Simulation summary

Crystal	Case	Method	Cell volume per atom [Å^3/atom]
chalcopyrite cadmium tin arsenide	under biaxial strain of +0.75% in the (110) plane	GGA-PBEsol	28